Simulation summary

r2SCAN run on Mg2Au9Zn3 (space group C222) finished: resistivity times mean free path along worst axis = 14.3 ×10⁻¹⁶ Ω m²
r²SCAN+U run on rhombohedral Ba₂FePtO₆ (space group R-3m) finished: resistivity times mean free path along worst axis = 195 ×10⁻¹⁶ Ω m², spin polarisation of current = -100 %
r2SCAN run on trigonal ZnPt₂Se₃ (space group P-3m1) finished: resistivity times mean free path along worst axis = 145 ×10⁻¹⁶ Ω m²
r2SCAN run on monoclinic Zr₂PdGe₂ (space group C2/m) finished: resistivity times mean free path along worst axis = 26.9 ×10⁻¹⁶ Ω m²